Computed values

crystal  space group  system  method  remark  result  lab value
Ag  Fm-3m  -  r²SCAN  -  c44 44.35 GPa; ν_H 0.372; polycrystalline longitudinal sound velocity 3.706 km s⁻¹; v_t (polycrystal) 1.674 km s⁻¹; Debye characteristic temperature from elastic data 217.1 K  C44 46 GPa (single crystal, 300 K), Poisson's ratio 0.366 (300 K), longitudinal speed of sound 3.65 km/s (isotropic), transverse speed of sound 1.6 km/s (isotropic), Debye temperature 215 K (fcc)
Nb₂Se₅  Cmmm, orthorhombic  -  SevenNet-l3i5 (machine-learned potential)  without LO-TO splitting  highest phonon wavenumber at q = 0 (without LO–TO splitting) 231 cm-1  -
Cd₂Zn  I4/mmm, tetragonal  -  PBE  -  frequency of the lowest Γ-point optical mode (negative values denote imaginary frequencies) 60.42 cm-1  -
SnGeSi₄  P3m1, trigonal  -  PET-MAD-S 1.6 (machine-learned potential)  -  frequency of the lowest Γ-point optical mode (negative values denote imaginary frequencies) 59.73 cm-1  -
Cs₄BiTaBr₁₂  P3̄m1, trigonal  -  PBE  -  theoretical density 4.069 g/cm3; mean nearest-neighbour distance 2.922 angstrom; a 8.044 angstrom; cell parameter along the c axis 13.70 angstrom; mean distance between the Br site and its first-shell neighbors 2.712 angstrom  -
Pb₂SnNb₃O₉  P3̄m1, trigonal  +0.8% equibiaxial strain in (0001)  PBEsol  -  DOS within ~0.4 eV of E_F 0.350 states/eV per atom; strain energy per atom 0.227 meV per atom; ⟨σ_∥⟩ (tension positive) 0.722 GPa  -
FeNiB₂  P2₁/m, monoclinic  uniaxial strain ε = +1.6% along [001]  PBEsol  -  DOS within ~0.2 eV of E_F 0.465 states/eV per atom; strain energy per atom 1.253 meV per atom; uniaxial stress (+ tensile, − compressive) 2.434 GPa  -
SnSSe  P6₃mc, hexagonal  at the lattice parameters of ReSSe  PBE+D3(BJ)  -  DOS within ~0.2 eV of E_F 0.652 states/eV per atom  -
YLuSi₂O₇  C2, monoclinic  uniaxial strain ε = +1.6% along [001]  r²SCAN  -  harmonic mean of the directional hole effective masses 2.774 m₀; strain energy per atom 1.215 meV per atom; uniaxial stress (+ tensile, − compressive) 2.122 GPa  -
Al3As2Sb  I-4m2  -2% biaxial strain in the (001) plane  LDA  -  calculated minimum vertical band gap 1.314 eV  -
SrPbZr₂O₆  P4/mmm, tetragonal  -  r²SCAN  doubtful  harmonic mean of the directional hole effective masses 1.510 m₀  -
ordered In₀.₅Ga₀.₅Se  P6̄m2, hexagonal  at the lattice parameters of InGaS₂  PBE+D3(BJ)  -  harmonic mean of the directional hole effective masses 0.295 m₀  -
TaNbC2  P4/mmm  -  SevenNet-0 (machine-learned potential)  -  formation energy -0.59 eV per atom  -
RePt₃S₆Se₂  P2/m, monoclinic  -  PBE  -  net magnetic moment μ 0.12 μ_B/atom  -
SnGeO4  Cmmm  -1.2% uniaxial strain along [010]  PET-OMat-S (machine-learned potential)  -  cell volume per atom 11.1 Å³ per atom  -
TiNbAl6  C2/m  -  MACE-MPA-0 (machine-learned potential)  -  formation energy -0.42 eV per atom  -